First-principles data

We ran r2SCAN on an In atom (bonded to 4 O; 2.61 Å from the defect) at interstitial H (charge +1; as a hydroxyl; nearest metals In at 2.4 Å, Zn at 2.5 Å, Zn at 2.6 Å, In at 2.6 Å and Ga at 2.7 Å) in InGaZnO4 in the amorphous phase (remark: such values missed their lab check, which had only other elements; a learned potential made the glass) and found that its QCC C_Q for In-115 is -175 MHz and its EFG asymmetry parameter η is 0.82.
We ran r2SCAN on an In atom (bonded to 5 O at 2.06 to 2.21 Å) in amorphous InGaZnO_x (In/Ga/Zn molar ratio 2/2/1) (undefected host, quenched structure no. 1) (remark: such values missed their lab check, which had only other elements; a learned potential made the glass) and found that its QCC C_Q for In-115 is -215 MHz and its EFG asymmetry parameter η is 0.26.
We ran LAK on r²SCAN geometries on an In atom (neighbours O at 2.06, 2.09, 2.11, 2.13 and 2.21 Å; nearest metal Ga at 3.13 Å; 2.48 Å from the defect) at an O vacancy (charge +2; the missing O was bonded to 3 In and 1 Ga; nearest metals Ga at 2.1 Å, In at 2.5 Å, In at 2.5 Å, In at 2.6 Å and Zn at 2.8 Å) in amorphous InGaZnO_x (In/Ga/Zn molar ratio 4/1/1) (remark: such values missed their lab check, which had only other elements; a learned potential made the glass) and found that its QCC C_Q for In-115 is 140 MHz and its EFG asymmetry parameter η is 0.45.
We ran r2SCAN on an In atom (neighbours O at 2.18, 2.19, 2.20, 2.26 and 2.38 Å; H at 1.79 Å; nearest metal Zn at 3.04 Å; 1.79 Å from the defect) at an O vacancy holding one H (charge +1; as H on metal; the missing O was bonded to 3 In; nearest metals In at 2.0 Å, In at 2.3 Å, In at 2.5 Å, Zn at 3.6 Å and In at 3.7 Å) in amorphous InGaZnO_x (In/Ga/Zn molar ratio 3/1/2) (remark: such values missed their lab check, which had only other elements; a learned potential made the glass) and found that its QCC C_Q for In-115 is -291 MHz and its EFG asymmetry parameter η is 0.57.
When an In atom (bonded to 5 O at 2.03 to 2.18 Å) in amorphous indium zinc oxide with an atomic In:Zn ratio of 5:1 (undefected host, quenched structure no. 1) is calculated with LAK on r²SCAN geometries (remark: such values missed their lab check, which had only other elements; a learned potential made the glass), the QCC C_Q for In-115 is -232 MHz.
We ran HSE06 on r²SCAN geometries on an In atom (bonded to 6 O; 2.45 Å from the defect) at an O vacancy holding one H (charge +1; as H on metal; the missing O was bonded to 3 In and 1 Zn; nearest metals In at 1.9 Å, In at 2.5 Å, Zn at 2.6 Å, In at 2.7 Å and In at 3.3 Å) in amorphous In-Ga-Zn oxide (In:Ga:Zn = 2:1:1) (remark: such values missed their lab check, which had only other elements; a learned potential made the glass; includes a lasting rearrangement of the glass) and found that its QCC C_Q for In-115 is -290 MHz.
When an In atom (bonded to 5 O; 2.94 Å from the defect) at interstitial H (charge +1; as a hydroxyl; nearest metals In at 2.5 Å, In at 2.7 Å, Zn at 2.8 Å, In at 2.9 Å and In at 3.0 Å) in amorphous InGaZnO_x (In/Ga/Zn molar ratio 5/1/3) is calculated with r2SCAN (remark: such values missed their lab check, which had only other elements; a learned potential made the glass), the QCC C_Q for In-115 is -162 MHz and the EFG asymmetry parameter η is 0.58.
We ran LAK on r²SCAN geometries on an In atom (bonded to 5 O; to 6 O without the defect; 2.10 Å from the defect) at an O vacancy (charge +2; the missing O was bonded to 4 In; nearest metals In at 2.1 Å, In at 2.2 Å, In at 2.9 Å, In at 3.0 Å and In at 3.9 Å) in In2O3 in the amorphous phase (remark: such values missed their lab check, which had only other elements; a learned potential made the glass) and found that its QCC C_Q for In-115 is 218 MHz.
When an In atom (bonded to 4 O; to 5 O without the defect; 2.03 Å from the defect) at an O vacancy holding one H (charge -1; as H on metal; the missing O was bonded to 1 In, 1 Ga and 2 Zn; nearest metals Zn at 1.6 Å, In at 2.0 Å, In at 2.2 Å, Zn at 2.3 Å and Ga at 3.0 Å) in amorphous InGaZnO_x (In/Ga/Zn molar ratio 4/2/3) is calculated with HSE06 on r²SCAN geometries (remark: such values missed their lab check, which had only other elements; a learned potential made the glass; it may ionize in a larger cell; metals trap two of the electrons, and in HSE06 such forms are almost never as stable as charge +1), the QCC C_Q for In-115 is -81 MHz.
When an In atom (neighbours O at 2.08, 2.12, 2.18 and 2.31 Å; H at 1.80 Å; nearest metal In at 3.17 Å; 1.8 Å from the defect) at an O vacancy holding one H (charge -1; as H on metal; the missing O was bonded to 4 In; nearest metals In at 2.2 Å, In at 2.4 Å, In at 2.5 Å, In at 2.6 Å and In at 2.6 Å) in amorphous InGaZnO_x (In/Ga/Zn molar ratio 10/1/1) is calculated with r2SCAN (remark: such values missed their lab check, which had only other elements; a learned potential made the glass; it may ionize in a larger cell; metals trap two of the electrons, and in HSE06 such forms are almost never as stable as charge +1), the QCC C_Q for In-115 is -216 MHz and the EFG asymmetry parameter η is 0.16.
When an In atom (bonded to 5 O; to 6 O without the defect; 2.25 Å from the defect) at an O vacancy (charge 0; the missing O was bonded to 2 In and 1 Ga; nearest metals In at 1.8 Å, In at 2.3 Å, Ga at 2.6 Å, Ga at 3.0 Å and Ga at 3.3 Å) in amorphous InGaZnO_x (In/Ga/Zn molar ratio 3/2/1) is calculated with LAK on r²SCAN geometries (remark: such values missed their lab check, which had only other elements; a learned potential made the glass; it may ionize in a larger cell), the QCC C_Q for In-115 is -191 MHz.
When an In atom (with a share of the trapped electrons; neighbours O at 2.18, 2.18, 2.23 and 2.42 Å; nearest metal Ga at 2.64 Å; 1.52 Å from the defect) at an O vacancy (charge 0; the missing O was bonded to 1 In and 2 Ga; nearest metals In at 1.5 Å, Ga at 1.8 Å, Ga at 2.5 Å, Ga at 3.4 Å and Ga at 3.7 Å) in amorphous indium gallium oxide with an atomic In:Ga ratio of 1:5 is calculated with HSE06 on r²SCAN geometries (remark: such values missed their lab check, which had only other elements; a learned potential made the glass), the QCC C_Q for In-115 is -201 MHz and the EFG asymmetry parameter η is 0.67.
When an In atom (bonded to 5 O; 3.78 Å from the defect) at an O vacancy (charge 0; the missing O was bonded to 1 In, 1 Ga and 1 Zn; nearest metals In at 1.9 Å, Zn at 2.0 Å, Ga at 2.0 Å, Zn at 3.2 Å and Zn at 3.3 Å) in amorphous InGaZnO_x (In/Ga/Zn molar ratio 1/1/4) is calculated with r2SCAN (remark: such values missed their lab check, which had only other elements; a learned potential made the glass; it may ionize in a larger cell), the QCC C_Q for In-115 is 324 MHz and the EFG asymmetry parameter η is 0.35.
We ran HSE06 on r²SCAN geometries on an In atom (bonded to 5 O; 3.13 Å from the defect) at interstitial H (charge +1; as a hydroxyl; nearest metals Zn at 2.4 Å, Zn at 2.4 Å, Zn at 2.6 Å, Zn at 2.7 Å and Zn at 2.7 Å) in amorphous indium zinc oxide with an atomic In:Zn ratio of 1:5 (remark: such values missed their lab check, which had only other elements; a learned potential made the glass) and found that its QCC C_Q for In-115 is 178 MHz.
We ran LAK on r²SCAN geometries on an In atom (bonded to 5 O; 3.52 Å from the defect) at an O vacancy (charge +2; the missing O was bonded to 1 In and 3 Ga; nearest metals In at 2.0 Å, Ga at 2.3 Å, Ga at 2.5 Å, Ga at 2.6 Å and Ga at 2.9 Å) in amorphous indium gallium oxide with an atomic In:Ga ratio of 1:1 (remark: such values missed their lab check, which had only other elements; a learned potential made the glass) and found that its QCC C_Q for In-115 is -259 MHz.
When an In atom (bonded to 6 O; 3.66 Å from the defect) at interstitial H (charge -1; as H on metal; nearest metals In at 1.8 Å, In at 2.0 Å, Ga at 3.3 Å, Ga at 3.4 Å and Ga at 3.5 Å) in amorphous In-Ga oxide (In:Ga = 3:1) is calculated with HSE06 on r²SCAN geometries (remark: such values missed their lab check, which had only other elements; a learned potential made the glass; usually not the lowest form at this charge; includes a lasting rearrangement of the glass), the QCC C_Q for In-115 is 199 MHz.